| Crystal | Case | Functional | Remark | Bi 4f7/2 BE shift from Bi with 3 bonded Cl neighbors in BiCl3 vapor (WF of the adsorbate-free surface added) [eV] |
|---|---|---|---|---|
| bare Cu(111) surface | Bi atom (bonded to 3 Cu of the surface) of reacted BiCl3 (split into Bi (on Cu) and 3 × Cl (on Cu)), adsorbed at an areal density of 1.14/nm² | PBEsol ΔSCF on r²SCAN+rVV10 geometries | not checked against measurements; other products may be lower | -5.24 |